Calculated properties

B32 CdLi, (111) facet, 11.6 Å thin film by DFT-PBE => N(E) within ~0.2 eV of E_F 0.403 states/eV per atom
intermetallic AgIn (P-6m2) by vdW-DF-cx => N(E) within ~0.2 eV of E_F 0.278 states/eV per atom, Fermi velocity averaged over the Fermi surface 11.53 10⁵ m/s
L21 SnRh2Mn, (110) facet, 8.8 Å thin film by DFT (LDA) => N(E) within ~0.2 eV of E_F 0.617 states/eV per atom, degree of spin polarisation around E_F 23.85 %, largest local magnetic moment (spin contribution) 3.771 Bohr magnetons
HfTaC2 (P4/mmm) by DFT (LDA) => N(E) within ~0.2 eV of E_F 0.262 states/eV per atom, Fermi velocity averaged over the Fermi surface 8.097 10⁵ m/s
SnGe (F-43m) by DFT-r2SCAN (remark: doubtful) => N(E) within ~0.2 eV of E_F 0.024 states/eV per atom
FeNiCu (P3m1), (11-20) surface, 3.7 Å film by DFT-PBEsol => N(E) within ~0.2 eV of E_F 0.803 states/eV per atom, degree of spin polarisation around E_F -53.55 %, largest local magnetic moment (spin contribution) 2.823 Bohr magnetons
In2BaSiGe (I4mm), (100) facet, 4.6 Å thin film by DFT-r2SCAN (remark: doubtful) => N(E) within ~0.2 eV of E_F 0.266 states/eV per atom
intermetallic TaNb3Ru4 (Cmmm), (010) facet, 6.0 Å thin film by DFT-PBE => N(E) within ~0.2 eV of E_F 1.179 states/eV per atom